Computed values

calcium yttrium indium oxide (Ca$_{2}$YInO) (P4/mmm) by r²SCAN -> ρλ figure of merit along the worst transport axis 523 ×10⁻¹⁶ Ω m²
strontium silver silicide (Sr$_{2}$AgSi) (P2$_{1}$/m) by r²SCAN -> ΔH$_{f}$ -0.4 eV atom⁻¹
barium calcium gold phosphide (BaCaAu$_{2}$P$_{2}$) (P-3m1) by r²SCAN -> N(E$_{F}$) including spin-orbit coupling 0.07 per eV per atom
La$_{3}$PS$_{6}$ (Cmc2$_{1}$) by HSE06 -> calculated smallest direct band-gap energy E$_{g}$,dir 2.72 eV, calculated band-gap energy (incl. SOC) 2.67 eV